Computed values

monoclinic TiVC$_2$ (#12) by DFT (r2SCAN) -> net magnetization 0.00 μ_B/atom
Ac2C2I (C2/c) by optB86b-vdW -> net magnetization 0.00 μ_B/atom
monoclinic Ca$_2$Fe$_2$N$_3$ (#12) by DFT (r2SCAN) -> net magnetization 0.00 μ_B/atom
HfPtSn (F-43m) by r²SCAN+rVV10 -> net magnetization 0.00 μ_B/atom
cubic Y$_4$AuGa$_{12}$ (#229) by DFT (r2SCAN) -> net magnetization 0.00 μ_B/atom
rhombohedral Zr$_2$GeTe (#160) by DFT (r2SCAN) -> net magnetization 0.00 μ_B/atom
Sm3AlO6 (Cmc21) by DFT (r2SCAN) (remark: 4f moments left out) -> net magnetization 0.00 μ_B/atom
K3Nb3O6(BO3)2 (P31m) by DFT (r2SCAN) -> net magnetization 0.00 μ_B/atom
trigonal PbSnO$_4$ (#152) by DFT (r2SCAN) -> net magnetization 0.00 μ_B/atom
tetragonal YTaCo$_4$B$_4$ (#123) by DFT (PBEsol) -> net magnetization 0.00 μ_B/atom
α-lithium metagallate by hybrid DFT (HSE06) -> net magnetization 0.00 μ_B/atom
monoclinic CsHg$_2$Cl$_5$ (#11) by r²SCAN+rVV10 -> net magnetization 0.00 μ_B/atom